Calculated properties

At the HSE06 level, PbZnO₂(OH)₂ (P2₁/c) shows a computed direct gap Eg^dir of 1.81 eV and a bandgap calculated with spin–orbit coupling (SOC) of 1.83 eV.
At the r²SCAN+rVV10 level, AgAsSe₃ (P2₁/c) shows a computed direct gap Eg^dir of 1.31 eV.